1. ordered CdSe$_{0.5}$Te$_{0.5}$ in P$\bar{4}$m2, No. 115: PBEsol cell volume per atom 31 Å^3/atom
2. niobium nitride in P6$_3$mc, No. 186: PBE DOS within ~0.2 eV of E$_F$ 0.297 states/eV per atom, Fermi-surface average of v$_F$ 3.195 10⁵ m/s
3. InGa$_2$Al$_5$N$_8$ in P$\bar{4}$2m, No. 111, -0.5% biaxial strain in the (001) plane: PBE calculated E$_g$ 2.4 eV
4. titanium orthosilicate in F$\bar{4}$3m, No. 216, +1.2% shear strain between [110] and [001]: PET-MAD-S 1.6 (machine-learned potential) (remark: without LO-TO splitting) highest optical phonon frequency at Γ 1057 cm-1
5. SnBiSbTe4, sheet: PBE VBM depth below vacuum 5.1 eV
6. GeBi$_3$SbSe$_7$ in P3m1, No. 156: optB88-vdW formation energy -0.4 eV per atom
7. LiCoP$_2$O$_7$ in P1, No. 1: r²SCAN net spin moment 0.0 μB/atom
8. TaWCN in R3m, on the lattice of TaNbCN: PBE calculated E$_g$ 0.0 eV
9. GeSSe, sheet: HSE06@PBE calculated E$_g$^dir 1.345 eV
10. NbP in I41md, -1% biaxial strain in the (001) plane: PBEsol cell volume per atom 15 Å^3/atom
11. GaAlAsSb in R3m, No. 160, +1.6% biaxial strain in the (0001) plane: PET-OMAD-S (machine-learned potential) cell volume per atom 27 Å^3/atom
12. Ca$_3$NSb in Pm$\bar{3}$m, No. 221: r²SCAN (remark: without LO-TO splitting) highest optical phonon frequency at Γ 326 cm-1
13. MgCd2SnO4 in Amm2, +1% uniaxial strain along [010]: HSE06@PBE calculated E$_g$ 1.2 eV
14. Ba$_4$HfO$_6$ in R$\bar{3}$c, No. 167: PBE calculated E$_g$^dir 3.213 eV
15. Na$_2$Be$_3$S$_4$ in P$\bar{6}$m2, No. 187, +2.4% biaxial strain in the (0001) plane: PBE+D3 (remark: doubtful) harmonic mean of the directional hole effective masses 0.808 m_e
16. SiGe5 in I-4m2, at 1.5 GPa: GW (G₀W₀@PBE) calculated E$_g$ 0.8 eV